{"compound": "Ru5PtAg4Cu4", "space_group": "P-1, No. 2", "method": "optB88-vdW", "remark": "doubtful: it includes the strain energy of another functional's geometry", "energy relative to the composition-weighted average of Pt3Ag2Cu2 and Ru3Ag2Cu2 in their C2/m forms [meV per atom]": 11.22}